Q: What does PET-OMat-S (machine-learned potential) give for the (110) surface of LaZnAl [C2/m, monoclinic] (15.8 Å film)?
A: The E_surf is 1.18 J m⁻².

Task: estimate the HSE result for the neutral carbon self-interstitial in Zr4AuSnC2 [P-6m2, hexagonal] (32-atom cell, from the pure elements) (remark: doubtful: it includes the strain energy of another functional's geometry).
Answer: formation enthalpy 1.06 eV

Q: What does r²SCAN give for the (10-10) surface of Mg3PtGa3Ge2 [P-62m, hexagonal] (11.7 Å film)?
A: The calculated band-gap energy is 0.00 eV.

Task: estimate the PET-MAD-S 1.6 (machine-learned potential) result for ScCu5 [P6/mmm].
Answer: bulk modulus B 113 GPa

Q: What does vdW-DF-C09 give for a molybdenum dopant on a silicon site in SiC2N4 [Pn-3m, cubic] (1 in 8) (remark: doubtful: it includes the strain energy of another functional's geometry)?
A: The substitution energy E_sub is 3.05 eV.

Q: What does GGA-PBEsol give for Ba4Zn2PNAs2 [Pm]?
A: The mean atomic volume is 27.8 Å³/atom.

Q: What does HSE give for an iridium dopant on a cadmium site in CdAs2 [I4122, tetragonal] (1 in 8) (remark: doubtful: it includes the strain energy of another functional's geometry)?
A: The substitution energy E_sub is 2.15 eV.

Task: estimate the GGA-PBEsol result for SrYPb6 [Fm-3m, cubic] (remark: doubtful).
Answer: formation energy referenced to the Pm-3m phases of YPb3 and SrPb3 1.645 meV atom⁻¹

Task: estimate the r²SCAN result for a gadolinium dopant on an yttrium site (next to 1 Bi, 2 P and 3 Te) in Y6BiP2Te3 [P-1, triclinic] (1 in 18).
Answer: density of states N(E) averaged over approximately EF ± 0.4 eV 0.326 states/eV per atom, DOS spin polarization near EF -0.60 %, net magnetic moment of the simulation cell (spin only) 7.103 μB and largest on-site spin moment 7.094 μB

Task: estimate the MVS result for the (110) surface of Mg5Ni [P4/mmm, tetragonal] (8.8 Å film).
Answer: density of states N(E) averaged over approximately EF ± 0.2 eV 0.452 states/eV per atom

Q: What does MACE-MPA-0+D3(BJ) (machine-learned potential) give for the (001) surface of ZnSi2O5 [Cmcm, orthorhombic] (14.6 Å film)?
A: The E_surf is 0.83 J m⁻².

Task: estimate the r²SCAN result for In3VO4 [Imm2, orthorhombic].
Answer: reciprocal of the direction-averaged inverse hole effective mass 0.389 m_e

Task: estimate the r²SCAN result for the (100) surface of Mg2HfO4 [C2/m, monoclinic] (5.3 Å film).
Answer: E_vac − E_CBM 1.71 eV

Q: What does GGA-PBEsol give for the neutral boron vacancy (site 1 of 2) in Ca4SmB3O10 [Cm, monoclinic] (36-atom cell)?
A: The net magnetic moment of the simulation cell (spin only) is 9 μB and the largest on-site spin moment is 4.741 μB.

Task: estimate the HSE12s result for the (110) surface of Ir4Pt5 [I4/mmm] (11.7 Å film) (remark: doubtful: it includes the strain energy of another functional's geometry).
Answer: E_surf 3.08 J m⁻²

Task: estimate the r²SCAN result for YRh4Ga2Al [R-3m, rhombohedral].
Answer: density of states N(E) averaged over approximately EF ± 0.2 eV 0.235 states/eV per atom

Q: What does r²SCAN give for a gallium dopant on a germanium site in TiIrGe [P-62c, hexagonal] (1 in 12)?
A: The unit-cell edge length a is 6.881 Å, the unit-cell parameter c is 6.771 Å, the average nearest-neighbor distance at the 4-coordinate dopant site is 2.591 Å and the relative variation of the volume per atom is -0.138 %.

Q: What does SevenNet-0 (machine-learned potential) give for the neutral fluorine vacancy (site 5 of 6) in a sheet of CaSb2F12 (30-atom cell, from the pure elements)?
A: The formation enthalpy is 3.32 eV.

Task: estimate the r²SCAN result for the (11-20) surface of ordered Hf0.5Ti0.5N [R-3m, rhombohedral] (6.2 Å film).
Answer: WF 3.16 eV

Q: What does GGA-PBEsol give for MgZn3S2Se2 [Pm, monoclinic]?
A: The reciprocal of the direction-averaged inverse hole effective mass is 0.408 m_e, the polycrystalline shear modulus in the Voigt-Reuss-Hill approximation is 25.04 GPa, the Hill-averaged Young's modulus is 66.61 GPa, the Poisson's ratio (Voigt–Reuss–Hill average) is 0.330, the polycrystalline longitudinal elastic wave velocity vl is 4.816 km/s and the aggregate shear-wave velocity VS is 2.426 km/s.

Task: estimate the SCAN+rVV10 result for a neutral Fe vacancy in TaFe2Al [P4/mmm] (32-atom cell).
Answer: calculated energy gap between occupied and unoccupied states 0.000 eV

Q: What does r²SCAN give for the neutral iridium vacancy in Sc4IrNiCu2 [R-3m, rhombohedral] (32-atom cell)?
A: The average nearest-neighbor outward relaxation at the defect site is -0.017 Å and the largest displacement of a host atom is 0.084 Å.

Q: What does HSE give for RhPtCu2 [Cm, monoclinic]?
A: The density of states N(E) averaged over approximately EF ± 0.4 eV is 0.562 states/eV per atom.

Q: What does HSEsol give for a platinum dopant on a cobalt site in Co2AlSi2 [P-3m1, trigonal] (1 in 12)?
A: The density of states N(E) averaged over approximately EF ± 0.4 eV is 0.198 states/eV per atom.

Task: estimate the vdW-DF3-opt1 result for ScHfZnIn [P4mm, tetragonal].
Answer: density of states N(E) averaged over approximately EF ± 0.2 eV 0.764 states/eV per atom and average Fermi velocity 2.436 10⁵ m/s

Q: What does r²SCAN give for a ruthenium dopant on a cobalt site in A15 V3Co (1 in 8)?
A: The density of states N(E) averaged over approximately EF ± 0.4 eV is 0.883 states/eV per atom.

Q: What does r²SCAN give for the (110) surface of AlY [Pm-3m] (15.1 Å film)?
A: The density of states N(E) averaged over approximately EF ± 0.2 eV is 0.433 states/eV per atom.

Q: What does HSE give for orthorhombic-II ZrO2?
A: The median ħω of optical transitions is 9.428 eV.

Task: estimate the r²SCAN+D3(BJ) result for TaBSe [R-3m, rhombohedral].
Answer: calculated band-gap energy 0.00 eV

Q: What does r²SCAN+D3(BJ) give for a bismuth dopant on a zirconium site in Ba2ZrTiO6 [P4mm, tetragonal] (1 in 4)?
A: The largest on-site spin moment is 0.172 μB.

Task: estimate the HISS result for Hf4NbCN4 [R3m, rhombohedral].
Answer: density of states N(E) averaged over approximately EF ± 0.4 eV 0.276 states/eV per atom

Task: estimate the GGA-PBEsol result for Pd4Ni2Ge2Si [Amm2, orthorhombic].
Answer: bulk modulus B 192 GPa